DFT results

HISS gives a molecule of O2 occupying an interstice in an amorphous oxide of In and Zn in the atomic ratio 5:1 (next to a void, where at charge 0 it settles as triplet-state O2, both O atoms lacking metal bonds, Fermi level at the bottom of the conduction band, O2 gas as the reference state) (remark: a learned potential made the glass; not checked against measurements, and a related check on crystals missed; without dispersion; one site in one model; includes a lasting rearrangement of the glass) a formation energy at charge -1 of 0.17 eV.
RPBE//rev-vdW-DF2 predicts that AlH(Me-amd)* on Al–Rh-terminated RhAl(110) (Me-amd: N,N'-dimethylacetamidinate) (remark: the same calculation in rev-vdW-DF2 missed its lab check) has an E_f (vs. Al(s), CH4(g), NH3(g), H2(g)) of 2.78 eV.
optB88-vdW//rev-vdW-DF2 gives Ni(cyclo[CCHCHCHCH])Cp adsorbed on Si-terminated NiSi2(111) (remark: the same calculation in rev-vdW-DF2 missed its lab check) a reaction energy of formation from solid nickel, gaseous CH4 and gaseous H2 of 10.81 eV.
optB88-vdW//rev-vdW-DF2 predicts that cyclo[CH2CH2CH2CH2CH2CH] adsorbed on Si-terminated Mo5Si3(110) (remark: the same calculation in rev-vdW-DF2 missed its lab check) has a formation energy relative to CH4(g) and H2(g) of 3.63 eV.
DFT-r2SCAN predicts that a hole-induced peroxide defect (self-trapped holes, net charge +2) in amorphous In-Ga-Zn oxide of atomic ratio In:Ga:Zn = 1:1:2 (on atoms within a few Å of an O site at the top of the valence band, originally bonded to Zn at 1.93 Å, Zn at 1.97 Å, Zn at 1.98 Å, Zn at 2.04 Å, Fermi level at the conduction band minimum, against the perfect film) (remark: a learned potential made the glass; not checked against measurements, and a related check on crystals missed; one site in one model; the holes would rather be in the valence band) has a formation energy at charge +2 of 3.05 eV.
DFT-r2SCAN predicts that F on O's site in amorphous In-Ga-Zn oxide (In:Ga:Zn = 4:2:3) (at an O site originally bonded to Zn at 1.92 Å, Zn at 1.99 Å, Zn at 2.00 Å, In at 2.17 Å, Fermi level at the conduction band minimum, against ½F2 and ½O2) (remark: a learned potential made the glass; not checked against measurements; one site in one model; in a larger cell the conduction band may take its electrons; includes a lasting rearrangement of the glass) has a formation energy at charge -1 of 0.35 eV.
HISS predicts that an interstitial N2 molecule in amorphous In-Ga-Zn oxide (In:Ga:Zn = 2:1:2) (at a site beside a void where it rests at charge 0 as an N2 molecule, with N bonded to In at 2.59 Å, and N bonded to no metal, Fermi level at the conduction band minimum, against N2 gas) (remark: a learned potential made the glass; not checked against measurements; without dispersion; one site in one model) has a formation energy at charge 0 of 0.61 eV.
DD-PBE0 predicts that nitrogen substituting for oxygen in amorphous InGaZnO4 with a low density of 5.24 g/cm³ (for EF at the conduction band minimum and ½N2 and ½O2 reservoirs, at the oxygen site formerly bound to gallium at 1.81 and 1.86 Å and zinc at 2.00 Å) (remark: a learned potential made the glass; not checked against measurements, and a related check on crystals missed; a single hole may be bound too weakly; one site in one model) has a formation energy at charge 0 of 4.57 eV.
DFT-r2SCAN predicts that O_i near the SiO2/Si3N4 interface (5.5 Å into the amorphous SiO2 from interface 1, bonded to 2 Si at charge 0, bonded to 2 Si at charge -2, Fermi level at the VBM of amorphous Si3N4, against O2 molecules) (remark: one site in one model; not converged with the cell's size; its depth differs with its charge; not checked against measurements) has a formation energy of the defect with charge q = -2 of 2.89 eV.
RPBE//rev-vdW-DF2 gives Mo(CH3C(O)CC(CH3)O)(acac)2 adsorbed on Mo(110) (acac: acetylacetonate) (remark: the same calculation in rev-vdW-DF2 missed its lab check; some starts fell apart, so it may be short-lived) an E_f (vs. Mo(s), CH4(g), H2O(g), H2(g)) of 16.95 eV.
HISS predicts that a peroxo defect of charge +2 arising from hole self-trapping in noncrystalline In-Zn oxide (In:Zn molar ratio 1:5) (mean of sites at the valence band edge, Fermi level at the conduction band edge, with respect to the perfect film) (remark: a learned potential made the glass; not checked against measurements, and a related check on crystals missed) has a formation energy at charge +2 of 3.71 eV.
HISS gives F_i defect in amorphous In-Ga oxide, cation ratio In:Ga = 2:1 (fluoride site in the -1 state, F bound to 3 In (2.25, 2.25, 2.42 Å), EF at the CB edge, vs. ½F2) (remark: a learned potential made the glass; not checked against measurements; one site in one model) a formation energy at charge -1 of -3.86 eV.
DFT-r2SCAN gives N on O's site in amorphous In-Ga oxide (In:Ga = 1:2) (at an O site originally bonded to Ga at 1.93 Å, Ga at 1.95 Å, Ga at 1.97 Å, In at 2.15 Å, Fermi level at the conduction band minimum, against ½N2 and ½O2) (remark: a learned potential made the glass; not checked against measurements, and a related check on crystals missed; one site in one model; may include the glass's own relaxation; includes a lasting rearrangement of the glass) a formation energy at charge +1 of 5.29 eV.
HISS predicts that O interstitial in amorphous In-Ga-Zn-O (In:Ga:Zn = 3:2:1) (at a site where it rests at charge 0 as a peroxide ion, with O bonded to In at 2.13 Å, and O bonded to In at 2.26 Å, In at 2.36 Å, In at 2.37 Å, Fermi level at the conduction band minimum, against ½O2) (remark: a learned potential made the glass; not checked against measurements, and a related check on crystals missed; a single hole may be bound too weakly; one site in one model) has a formation energy at charge -1 of 0.31 eV.
rev-vdW-DF2 gives CH2CHC(CCH)CHC adsorbed on the Ru (10-15) facet (remark: this method missed its lab check) a formation energy relative to CH4(g) and H2(g) of 5.62 eV.
DFT-r2SCAN gives F_O in amorphous Ga-Zn oxide (Ga:Zn = 1:2) (n-type limit (EF at the CBM), chemical potentials set by ½F2 and ½O2, original first shell of the O site: Ga at 1.87 Å, Zn at 1.99, 2.20 and 2.21 Å) (remark: a learned potential made the glass; not checked against measurements; one site in one model) a formation energy at charge +1 of -0.57 eV.